Relaxed structures from a DFT study of the ligand transfer O* + COF2 → O-COF* + F*, which hands F to a top Y atom (originally bonded to 5 O) on bare bixbyite Y2O3(111)

They can include metastable forms and reference structures, such as a clean host or a free molecule. Learned potentials proposed many of the starting structures, and made any amorphous part.

A slab (CF2O73Y48), relaxed in r2SCAN+rVV10 with the first 40 atoms held:
124
Lattice="14.9658 0 0 -7.4829 12.9608 0 0 0 22.5" pbc="T T F"
O -0.028 6.558 6
O -1.793 9.699 6
O 1.81 9.658 6
O 3.585 6.307 6.317
O -3.818 6.697 6.316
O 0.222 12.912 6.317
O 9.199 3.11 6.449
O 7.665 6.412 6.45
O 10.955 0.029 6.457
O 5.573 3.434 6.451
O 2.027 3.454 6.459
O 9.457 9.473 6.458
Y -0.003 8.639 6.75
Y 7.278 2.026 6.811
Y 9.565 5.29 6.811
Y 5.596 5.64 6.811
Y -1.866 5.791 6.893
Y 3.394 8.45 6.894
Y -1.538 11.675 6.894
Y 11.103 2.109 7.04
Y 3.754 2.286 7.041
Y 1.62 5.534 7.039
Y 7.582 8.562 7.041
Y -3.504 8.785 7.039
Y 1.873 11.597 7.039
Y 0.318 2.337 7.259
Y -5.621 11.512 7.259
Y 5.294 12.068 7.259
O 1.976 0.774 7.368
O 13.301 1.325 7.368
O 7.161 10.857 7.368
O 5.379 0.816 7.641
O 11.563 4.25 7.64
O 5.496 7.889 7.642
O -0.355 4.382 7.806
O 3.86 10.463 7.806
O -3.515 11.071 7.805
O -1.696 7.598 8.076
O 1.743 7.694 8.076
O -0.058 10.624 8.076
O 7.551 2.276 8.977
O 5.665 5.268 8.972
O 9.202 5.379 8.968
O 11.001 1.907 9.216
O 3.622 2.484 9.211
O 7.803 8.578 9.205
O -4.048 8.65 9.347
O 0.286 2.119 9.441
O 2.003 5.126 9.36
O -5.802 11.65 9.44
O 2.033 12.133 9.361
O 5.513 12.16 9.447
Y 2.136 0.868 9.827
Y 5.576 1.329 9.809
Y 13.129 1.41 9.815
Y 11.006 4.181 9.824
Y 5.841 7.459 9.806
Y 7.188 10.665 9.871
Y 0.004 4.321 10.01
Y 7.467 4.311 10.01
Y -3.734 10.786 10.041
Y 3.737 10.805 10.019
Y 9.112 1.179 10.222
Y 3.946 4.471 10.221
Y 1.844 7.241 10.185
Y 9.362 7.292 10.166
Y -2.146 7.77 10.211
Y 0.281 10.922 10.216
O -0.266 6.528 10.584
O 1.973 9.449 10.606
O -1.69 9.934 10.624
O -2.008 3.515 10.687
O 5.443 9.465 10.687
O -3.45 12.945 10.667
O 7.153 0.069 10.817
O 3.96 6.738 10.82
O 11.312 6.168 10.866
O 9.276 3.37 11.048
O 7.374 6.337 11.031
O 5.738 3.231 11.055
O 1.676 1.047 11.952
O 13.212 0.959 11.96
O 7.564 10.94 12.001
O -3.976 10.524 12.246
O 3.618 11.15 12.234
O 0.268 4.285 12.284
O 9.476 7.833 12.272
O 9.484 0.774 12.395
O 3.356 4.389 12.384
O -1.943 7.791 12.6
Y -0.274 6.361 12.731
O 1.647 7.322 12.659
O 0.318 10.752 12.69
Y 2.186 9.556 12.784
Y -1.618 3.02 12.941
Y -1.881 10.085 12.899
Y 7.393 0.084 12.991
Y 3.852 6.526 12.992
Y 11.072 6.599 13.036
Y 5.626 9.989 13.001
Y -3.993 12.812 12.982
Y 1.852 2.842 13.145
Y 11.562 0.186 13.152
Y 9.369 3.031 13.21
Y 5.385 3.334 13.222
Y 7.643 6.608 13.201
Y 9.082 9.867 13.262
Y 7.499 12.915 13.286
O -1.979 12.19 13.501
O 7.305 2.254 13.571
F -2.094 5.199 13.648
O 9.398 5.249 13.557
O 5.736 5.512 13.572
O 4.001 8.603 13.563
O 3.783 1.951 13.722
O 11.397 2.37 13.709
O 7.245 8.662 13.733
O -0.002 2.064 14.017
O 5.665 11.94 14.031
O -5.685 11.905 14.055
O -4.204 8.385 14.7
O -2.269 9.428 15.168
C -3.289 8.809 15.453
F -3.464 8.519 16.756

A slab (CF2O73Y48), relaxed in r2SCAN+rVV10 with the first 40 atoms held:
124
Lattice="14.9658 0 0 -7.4829 12.9608 0 0 0 22.5" pbc="T T F"
O -0.028 6.558 6
O -1.793 9.699 6
O 1.81 9.658 6
O 3.585 6.307 6.317
O -3.818 6.697 6.316
O 0.222 12.912 6.317
O 9.199 3.11 6.449
O 7.665 6.412 6.45
O 10.955 0.029 6.457
O 5.573 3.434 6.451
O 2.027 3.454 6.459
O 9.457 9.473 6.458
Y -0.003 8.639 6.75
Y 7.278 2.026 6.811
Y 9.565 5.29 6.811
Y 5.596 5.64 6.811
Y -1.866 5.791 6.893
Y 3.394 8.45 6.894
Y -1.538 11.675 6.894
Y 11.103 2.109 7.04
Y 3.754 2.286 7.041
Y 1.62 5.534 7.039
Y 7.582 8.562 7.041
Y -3.504 8.785 7.039
Y 1.873 11.597 7.039
Y 0.318 2.337 7.259
Y -5.621 11.512 7.259
Y 5.294 12.068 7.259
O 1.976 0.774 7.368
O 13.301 1.325 7.368
O 7.161 10.857 7.368
O 5.379 0.816 7.641
O 11.563 4.25 7.64
O 5.496 7.889 7.642
O -0.355 4.382 7.806
O 3.86 10.463 7.806
O -3.515 11.071 7.805
O -1.696 7.598 8.076
O 1.743 7.694 8.076
O -0.058 10.624 8.076
O 7.55 2.283 8.977
O 5.678 5.272 8.976
O 9.202 5.397 8.976
O 10.997 1.902 9.212
O 3.624 2.483 9.212
O 7.813 8.574 9.212
O 0.288 2.118 9.441
O 2.007 5.123 9.36
O -4.054 8.648 9.361
O -5.805 11.648 9.44
O 2.032 12.136 9.358
O 5.506 12.159 9.439
Y 2.135 0.872 9.83
Y 5.575 1.334 9.809
Y 13.132 1.41 9.804
Y 11.006 4.173 9.817
Y 5.847 7.458 9.807
Y 7.174 10.667 9.839
Y 0.002 4.338 10.023
Y 7.473 4.316 10.016
Y -3.734 10.785 10.032
Y 3.73 10.8 10.016
Y 9.107 1.179 10.219
Y 3.948 4.474 10.222
Y 1.835 7.235 10.194
Y 9.376 7.294 10.21
Y -2.14 7.75 10.219
Y 0.288 10.923 10.209
O -0.266 6.527 10.599
O 1.972 9.45 10.601
O -1.691 9.944 10.61
O -2.006 3.504 10.675
O 5.441 9.466 10.679
O -3.448 12.943 10.675
O 7.147 0.071 10.815
O 3.972 6.733 10.818
O 11.3 6.148 10.856
O 9.277 3.364 11.05
O 5.745 3.235 11.057
O 7.396 6.354 11.055
O 13.212 0.941 11.948
O 1.68 1.053 11.956
O 7.541 10.965 11.969
O 3.61 11.141 12.233
O 0.285 4.287 12.293
O -3.981 10.514 12.25
O 9.472 0.761 12.395
O 3.369 4.385 12.387
O 9.543 7.838 12.383
O -1.973 7.801 12.542
O 1.673 7.319 12.617
O 0.313 10.754 12.658
Y -0.259 6.372 12.81
Y 2.172 9.541 12.784
Y -1.867 10.079 12.844
Y -1.609 3 12.92
Y 7.382 0.076 12.988
Y 3.849 6.527 12.989
Y 11.1 6.489 13.045
Y 5.598 9.994 12.991
Y -3.989 12.815 12.986
Y 11.554 0.179 13.143
Y 1.855 2.848 13.152
Y 9.361 3.009 13.211
Y 5.386 3.338 13.224
Y 7.642 6.609 13.224
Y 9.017 9.926 13.18
Y 7.485 12.935 13.282
F -2.117 5.119 13.502
O -1.983 12.157 13.525
O 7.296 2.238 13.573
O 9.369 5.22 13.564
O 5.741 5.516 13.582
O 3.997 8.605 13.564
O 3.793 1.946 13.723
O 11.396 2.357 13.691
O 7.24 8.682 13.718
O 0.002 2.057 14.018
O -5.701 11.91 14.04
O 5.66 11.94 14.026
O -0.783 7.181 15.074
C -1.878 7.712 15.106
F -1.755 9.197 15.082
O -3.049 7.375 15.153

A slab (CF2O73Y48), relaxed in r2SCAN+rVV10 with the first 40 atoms held:
124
Lattice="14.9658 0 0 -7.4829 12.9608 0 0 0 22.5" pbc="T T F"
O -0.028 6.558 6
O -1.793 9.699 6
O 1.81 9.658 6
O 3.585 6.307 6.317
O -3.818 6.697 6.316
O 0.222 12.912 6.317
O 9.199 3.11 6.449
O 7.665 6.412 6.45
O 10.955 0.029 6.457
O 5.573 3.434 6.451
O 2.027 3.454 6.459
O 9.457 9.473 6.458
Y -0.003 8.639 6.75
Y 7.278 2.026 6.811
Y 9.565 5.29 6.811
Y 5.596 5.64 6.811
Y -1.866 5.791 6.893
Y 3.394 8.45 6.894
Y -1.538 11.675 6.894
Y 11.103 2.109 7.04
Y 3.754 2.286 7.041
Y 1.62 5.534 7.039
Y 7.582 8.562 7.041
Y -3.504 8.785 7.039
Y 1.873 11.597 7.039
Y 0.318 2.337 7.259
Y -5.621 11.512 7.259
Y 5.294 12.068 7.259
O 1.976 0.774 7.368
O 13.301 1.325 7.368
O 7.161 10.857 7.368
O 5.379 0.816 7.641
O 11.563 4.25 7.64
O 5.496 7.889 7.642
O -0.355 4.382 7.806
O 3.86 10.463 7.806
O -3.515 11.071 7.805
O -1.696 7.598 8.076
O 1.743 7.694 8.076
O -0.058 10.624 8.076
O 7.543 2.307 9.005
O 5.683 5.271 9.024
O 9.187 5.388 9.007
O 10.995 1.897 9.214
O 3.606 2.477 9.204
O 7.83 8.593 9.2
O -4.035 8.654 9.346
O 0.286 2.11 9.437
O 2.016 5.129 9.356
O -5.803 11.645 9.435
O 2.03 12.135 9.353
O 5.502 12.163 9.436
Y 2.131 0.871 9.83
Y 5.579 1.309 9.8
Y 13.128 1.417 9.835
Y 10.998 4.158 9.814
Y 5.854 7.469 9.82
Y 7.17 10.674 9.824
Y 0.001 4.313 10.013
Y -3.743 10.793 10.009
Y 3.739 10.814 10.012
Y 9.1 1.188 10.229
Y 7.452 4.33 10.209
Y 3.953 4.451 10.23
Y 1.828 7.229 10.171
Y 9.398 7.3 10.197
Y -2.123 7.762 10.191
Y 0.307 10.927 10.195
O -0.271 6.528 10.59
O 1.98 9.439 10.603
O -1.684 9.948 10.591
O -2.005 3.517 10.685
O 5.436 9.477 10.67
O -3.453 12.927 10.674
O 7.142 0.04 10.823
O 11.368 6.157 10.798
O 3.95 6.733 10.861
O 5.669 3.131 11.06
O 9.298 3.348 11.081
O 7.427 6.487 11.056
O 7.53 10.982 11.95
O 13.207 0.946 11.961
O 1.683 1.033 11.956
O 0.41 4.254 12.213
O -3.981 10.501 12.217
O 3.613 11.139 12.232
O 9.452 0.741 12.393
O 3.498 4.379 12.439
O 9.651 7.809 12.414
F 7.165 4.551 12.723
O 1.664 7.322 12.69
O -1.916 7.855 12.658
O 0.315 10.701 12.678
Y -0.294 6.285 12.771
Y 2.196 9.567 12.774
Y -1.869 10.069 12.771
Y 7.396 0.016 13.012
Y -1.637 3.093 12.998
Y -3.65 6.345 12.988
Y 3.663 6.549 13.002
Y 5.616 9.993 12.98
Y -3.995 12.773 12.978
Y 11.547 0.208 13.144
Y 1.865 2.825 13.149
Y 9.013 9.926 13.129
Y 5.402 3.19 13.245
Y 7.939 6.623 13.228
Y 9.288 3.034 13.256
Y 7.468 12.953 13.279
O -1.945 5.173 13.602
O 9.614 5.218 13.649
O 4.016 8.582 13.573
O -1.993 12.092 13.565
O 3.795 1.872 13.721
O 7.262 2.066 13.722
O 11.343 2.355 13.687
O 7.267 8.666 13.653
O 0.024 2.077 14.026
O -5.71 11.883 14.028
O 5.656 11.935 14.021
O 5.073 5.354 14.551
O 7.015 6.087 15.404
C 5.853 5.742 15.48
F 5.279 5.739 16.693
